## monoclinic zirconium(IV) oxide (P21/c), complex of a C-for-O substitution and a Ca-for-Zr substitution, charge -1, spin 1/2, on the O site with 3 Zr at a mean 2.09 Å, about C1 symmetry, nucleus: O with 4 Zr at 2.12 to 2.27 Å, 2.7 Å from the atom with the most spin
r²SCAN on HSE06 geometries results
remark: in a test radical the isotropic part was over 25% off the all-electron value
isotropic hyperfine interaction with the oxygen-17 nucleus: -7.30 MHz
¹⁷O anisotropic HFCC A_aniso (A∥ = A_iso + 2A_aniso): -2.20 MHz

## amorphous In-Ga-Zn-O (In:Ga:Zn = 3:1:1), In atom (bonded to 5 O; 3.74 Å from the defect) at an O vacancy holding two H (charge +2; as one H on metal and a hydroxyl; the missing O was bonded to 3 In and 1 Zn; nearest metals In at 2.1 Å, In at 2.2 Å, Zn at 2.7 Å, In at 2.7 Å and Zn at 2.9 Å)
r2SCAN meta-GGA results
remark: such values missed their lab check, which had only other elements; a learned potential made the glass
¹¹⁵In nuclear quadrupole coupling constant (C_Q): -225 MHz
electric-field-gradient (EFG) asymmetry η: 0.64

## near-interface As vacancy in Al2O3/In0.5Ga0.5As(110), 3.1 Å into the In0.5Ga0.5As from interface 1, the upper (110) face of In0.5Ga0.5As against Al2O3, at a site bonded to 2 Ga + 2 In, Fermi level at the VBM of In0.5Ga0.5As, against grey As
r2SCAN meta-GGA results
remark: one site in one model; includes a wider rearrangement of the stack; not checked against measurements
defect formation energy in charge state 0: 1.76 eV

## rutile tin(IV) oxide (P42/mnm), complex of an Al-for-Sn substitution and a Zn-for-Sn substitution, charge -2, spin 1/2, about Cs symmetry, nucleus: O with 1 Al at 1.96 Å and 2 Sn at 2.05 to 2.06 Å, 2.69 Å from the atom with the most spin, mean of 2 alike
HSE06 hybrid DFT results
local p-channel spin population (PAW-sphere projection): 0.018 electrons